## LaIrSiC (P4/nmm)
DFT-PBEsol results
bulk modulus: 156 GPa

## K2RbP (Fm-3m)
DFT-PBEsol results
bulk modulus: 17 GPa

## ZrRuNiSi2 (I-4m2)
DFT-PBEsol results
bulk modulus: 198 GPa

## ordered Cd0.8Hg0.2Se (R3m)
MACE-MPA-0+D3(BJ) (machine-learned potential) results
bulk modulus: 44 GPa